formula & space group & system & theory & result \\
\hline
Ag$_{7}$Cu & Fm$\bar{3}$m, No. 225 & point defect Co$_{Cu}$, 1/4 substitution & PBEsol & DOS near E$_{F}$ (about ±0.4 eV) 0.358 states/eV per atom; spin polarization near the Fermi level -22.95 %; total magnetic moment per cell 1.739 Bohr magnetons; highest spin moment of any atom 1.778 Bohr magnetons \\
Al3As2Sb & P63mc & neutral As vacancy (site 2 of 2), 48-atom cell & PBEsol & calculated ε(lowest unoccupied) − ε(highest occupied) 0.000 eV \\
Co2CuAl3 & P4/mmm & Cd substituting for Cu, 1 in 4 & r2SCAN & lattice parameter a 2.838 Å; c-axis lattice parameter 9.092 Å; average distance from the dopant site to its 14 nearest neighbors 2.791 Å; change in cell volume per atom 3.626 % \\
gamma-O$_{2}$Te(100) surface & P2$_{1}$2$_{1}$2$_{1}$, No. 19 & 10.7 Å thin film & LDA & ionization potential (IP) 6.92 eV \\